DFT results

With BEEF-vdW on rev-vdW-DF2 geometries, we obtain for an ordered monolayer of the alcohol C12H26O (R-OH → RO* + H*, R = dodecyl, H* on a surface anion) on bare MgO(100) (remark: this kind of calculation missed its lab check; at one density or more, protons moved, so the layer isn't quite the equation's product) a grafting density σ with minimum energy per molecule (σ = 3.25, 3.79 or 4.55) of 4.55 molecules/nm².